First-principles data

Formula	Space group	Functional	Result
GdH₃NiO₇S	#62	r2SCAN+U	hole mass along the b-axis 5.1 mₑ; effective mass of holes in the c direction 36 mₑ; a-axis hole effective mass 45 mₑ
CaO₄Sb₂	#12	r2SCAN+rVV10	hole mass along the b-axis 0.72 mₑ; hole effective mass at 8° from the c* axis 2.0 mₑ; hole eff. mass (8° from a) 4.1 mₑ
F₆NaTl₂Y	#12	DFT (r2SCAN)	hole mass along the b-axis 2.1 mₑ; hole eff. mass (13° from [101̄]) 2.3 mₑ; hole eff. mass (22° from [101]) 2.8 mₑ
Ba6Fe25S27	P-4m2	DFT (r2SCAN)	effective hole mass parallel to the ab plane 7.3 mₑ
Ga₁₀GeO₂₀Pb₃	#12	DFT (r2SCAN)	hole eff. mass (9° from a) 2.0 mₑ; hole effective mass at 9° from the c* axis 9.4 mₑ; hole mass along the b-axis 18 mₑ
C₁₄H₁₂FNO₂	#7	r2SCAN+rVV10	effective mass of holes in the c direction 5.6 mₑ; hole mass along the b-axis 26 mₑ
O₈P₂Tl₂Zr	#147	DFT (r2SCAN)	effective hole mass parallel to the ab plane 3.8 mₑ; effective mass of holes in the c direction 13 mₑ
ClCr₃O₁₂Sr₅	#173	r2SCAN+U	effective hole mass parallel to the ab plane 38 mₑ
InS₄ScZn	#74	DFT (r2SCAN)	a-axis hole effective mass 0.33 mₑ; effective mass of holes in the c direction 1.5 mₑ; hole mass along the b-axis 3.6 mₑ
MnO₅Sr₂Y	#36	r2SCAN+U	effective mass of holes in the c direction 2.7 mₑ; a-axis hole effective mass 5.2 mₑ; hole mass along the b-axis 29 mₑ
Ac2OsO6	P21/c	DFT (r2SCAN)	hole mass along the b-axis 4.6 mₑ; a-axis hole effective mass 5.8 mₑ; hole effective mass perpendicular to the ab plane 14 mₑ
Ge₂MnO₆Zn	#15	r2SCAN+U	effective mass of holes in the c direction 4.2 mₑ
Nb₂O₅ (niobia)	#1	DFT (r2SCAN)	a-axis hole effective mass 3.4 mₑ
BeN₃SrU	#11	DFT (r2SCAN)	hole eff. mass (5° from [101̄]) 28 mₑ
Ba₃O₆RhSc	#167	DFT (r2SCAN)	effective hole mass parallel to the ab plane 22 mₑ; effective mass of holes in the c direction 1.7 mₑ
RbAlSe2	Fddd	r2SCAN+rVV10	a-axis hole effective mass 0.95 mₑ; hole mass along the b-axis 0.98 mₑ; effective mass of holes in the c direction 8.8 mₑ